Calculated properties

Crystal, System, Method, Remark, "Log10 of the rate constant in cm³ molecule⁻¹ s⁻¹ (100 °C, high-pressure limit)", "Log10 of the rate constant in cm³ molecule⁻¹ s⁻¹ (200 °C, high-pressure limit)", "Log10 of the rate constant in cm³ molecule⁻¹ s⁻¹ (300 °C, high-pressure limit)", "Log10 of the rate constant in cm³ molecule⁻¹ s⁻¹ (400 °C, high-pressure limit)"
gas-phase addition Mo((CH3)3CN)2(N(CH3)2)2 + SiH4 → MoH(SiH3NC(CH3)3)((CH3)3CN)(N(CH3)2)2, -, transition-state theory with Eckart tunneling on ωB97M-V//ωB97X-D3(BJ), "not checked against measurements; part of the path wasn't followed, so the barrier may be higher; may be far slower at low pressure", -26.6, -24.2, -22.6, -21.4
gas-phase protolysis Ta((CH3)3CN)(N(CH3)2)3 + CH3OH → Ta((CH3)3CN)(N(CH3)2)2(CH3O) + HN(CH3)2, -, transition-state theory with Eckart tunneling on PW6B95-D3(BJ)//ωB97X-D3(BJ), "the same calculation in ωB97M-V missed its lab check on rates; overstated, as the saddle lies below the reactants", -13.1, -13.5, -13.7, -13.8
gas-phase ligand-exchange reaction Mo(N(CH3)2)4 + Al(CH3)3 → Mo(N(CH3)2)3(CH3) + Al(N(CH3)2)(CH3)2, -, transition-state theory with Eckart tunneling on ωB97M-V//ωB97X-D3(BJ), "not checked against measurements; overstated, as the saddle lies below the reactants", -15.3, -15.2, -15.1, -14.9
gas-phase ligand exchange Rh(C2H4)2(acac) + Si2H6 → RhH(C2H4)2 + CH3C(O)CHC(CH3)OSiH2SiH3, acac: acetylacetonate, transition-state theory with Eckart tunneling on r²SCAN-D4//ωB97X-D3(BJ), not checked against measurements, -26.2, -23.8, -22.2, -21.1
gas-phase conversion of RuOF4 to RuOF3I via protonolysis by HI with release of HF, -, transition-state theory with Eckart tunneling on PBE0-D3(BJ)//ωB97X-D3(BJ), "the same calculation in ωB97M-V missed its lab check on rates; part of the path wasn't followed, so the barrier may be higher", -18.7, -17.5, -16.6, -16.0
gas-phase ligand exchange Al(CH3CH(CH3)O)(CH3)2 + GeH4 → AlH(CH3CH(CH3)O)(CH3) + GeH3CH3, -, transition-state theory with Eckart tunneling on ωB97M-V//ωB97X-D3(BJ), not checked against measurements, -33.8, -29.8, -27.1, -25.2
gas-phase conversion of Zr(CH3O)Cl3 to Zr(CH3O)2Cl2 via protonolysis by CH3OH with release of HCl, -, transition-state theory with Eckart tunneling on ωB97M-V//ωB97X-D3(BJ), this method missed its lab check on rates, -15.1, -14.9, -14.7, -14.6
gas-phase conversion of In(CH3)3 to In(CH3)2(PH2) via protonolysis by PH3 with release of CH4, -, transition-state theory with Eckart tunneling on PW6B95-D3(BJ)//ωB97X-D3(BJ), the same calculation in ωB97M-V missed its lab check on rates, -28.6, -25.6, -23.5, -22.0
gas-phase protolysis MgCp2 + CH3OH → Mg(CH3O)Cp + CpH, -, transition-state theory with Eckart tunneling on PBE0-D3(BJ)//ωB97X-D3(BJ), the same calculation in ωB97M-V missed its lab check on rates, -15.5, -15.0, -14.8, -14.5
the gas-phase protolysis Pt(CH3)3Cp + N2H4 → Pt(NH2NH)(CH3)3 + CpH, -, transition-state theory with Eckart tunneling on ωB97M-V//ωB97X-D3(BJ), this method missed its lab check on rates, -29.9, -26.9, -24.8, -23.4
metathesis reaction SiH2I2 + Ga(CH3)3 → SiHI2CH3 + GaH(CH3)2 in the gas phase, -, transition-state theory with Eckart tunneling on r²SCAN-D4//ωB97X-D3(BJ), not checked against measurements, -25.8, -23.6, -22.2, -21.1
the gas-phase silylation SiH2I2 + SiH2Cl2 → SiHCl2SiHI2 + H2, -, transition-state theory with Eckart tunneling on PBE0-D3(BJ)//ωB97X-D3(BJ), not checked against measurements, -46.7, -40.1, -35.6, -32.5
gas-phase conversion of Ga(CH3)2Cl to Ga(CH3)Cl2 via protonolysis by HCl with release of CH4, -, transition-state theory with Eckart tunneling on ωB97M-V//ωB97X-D3(BJ), this method missed its lab check on rates, -19.1, -17.8, -16.9, -16.3
the gas-phase ligand exchange Sc(Me-amd)Cp2 + BH3 → ScHCp2 + BH2N(C(CH3)(NCH3))(CH3), "Me-amd: N,N'-dimethylacetamidinate", transition-state theory with Eckart tunneling on ωB97M-V//ωB97X-D3(BJ), not checked against measurements; the pair may be trapped as a complex, -21.5, -20.1, -19.1, -18.4
metathesis reaction WOF4 + SiH(CH3)3 → WH(O)F3 + SiF(CH3)3 in the gas phase, -, transition-state theory with Eckart tunneling on r²SCAN-D4//ωB97X-D3(BJ), not checked against measurements, -23.2, -21.4, -20.3, -19.4
metathesis reaction Rh(CH2CHCH2)(CO)2 + In(CH3)3 → Rh(CH3)(CO)2 + In(CH2CHCH2)(CH3)2 in the gas phase, -, transition-state theory with Eckart tunneling on ωB97M-V//ωB97X-D3(BJ), "not checked against measurements; in ωB97M-V at 300 °C it's limited by the products' separation, so only an upper bound", -30.3, -25.6, -22.6, -20.6